SrNiRhSi₂ (space group No. 119) / DFT-r2SCAN / shear modulus: 43 GPa / Young's modulus: 109 GPa